With HSE06, we obtain for a nearest-neighbor F$_\text{O}$–F$_\text{O}$ pair in quartz-type GeO$_2$ (charge +1, spin 1/2, about C1 symmetry, nucleus: Ge with 3 O at 1.73 to 2.08 Å, part of the defect and with the most spin) (remark: this charge is never the stable one) a germanium-73 quadrupole coupling constant (QCC) of -85.9 MHz, an asymmetry of the EFG tensor of 0.10, a spin-up minus spin-down electron count in the atom's Voronoi cell of 0.520 electrons, a l = 0 projected spin population in the atom's PAW sphere of 0.276 electrons, a N$_p$↑ − N$_p$↓ in the atom's PAW sphere of 0.151 electrons and an atomic d spin population ρ$_d$ (PAW sphere) of 0.003 electrons.